We ran rev-vdW-DF2 with spin-orbit coupling on a 5-layer stack of BN in Ab Ca Ab Ca Ab stacking (sites lettered from the bottom, anions in capitals) (remark: not checked against measurements) and found that its conduction band minimum relative to the vacuum above (at M) is -1.607 eV, its share of the conduction band minimum on layer 1 from the bottom is 7 %, its share of the conduction band minimum on layer 2 from the bottom is 19 %, its share of the conduction band minimum on layer 3 from the bottom is 48 %, its share of the conduction band minimum on layer 4 from the bottom is 19 % and its share of the conduction band minimum on layer 5 from the bottom is 7 %.